r²SCAN + harmonic transition-state theory gives a normally bonded Si-Si pair near the interface between SiO<sub>2</sub> and the (001) face of Si<sub>0.5</sub>Ge<sub>0.5</sub> constrained to the Si in-plane lattice parameter (1.6 Å into the Si0.5Ge0.5 from interface 1, total charge 0, reaction: Si-Si + NH3 → Si-NH2 + H-Si) (remark: one path at one site in one model; an end point may not be fully relaxed; only H's modes are counted; no tunnelling; not checked against measurements) a reverse H/D kinetic isotope effect at 125 °C of 1.9 and a reverse H/D kinetic isotope effect at 400 °C of 1.6.